Simulation summary

* Co2Cu2AlGaAs2 (Pm, no. 6), +2.4% equibiaxial strain in (100): PBE lattice parameter along the a axis 5.598 Å, b-axis length 3.424 Å, lattice parameter c 5.997 Å, D_calc 7.099 g/cc, mean NN distance 2.367 Å, min. Ga–1NN distance 2.381 Å
* NaZn2Ge2 (I4/mmm), +2% uniaxial strain along [001]: LDA mean atomic volume 18.0 Å3/atom
* Rb4EuCl6 (R-3c): PBE+U calculated band gap on the k-point mesh, which may exceed the true gap (0 if below 0.1 eV) 2.54 eV
* Al7As6Sb (R3m, no. 160): PBEsol hole effective mass (harmonic mean over directions) 0.284 m_e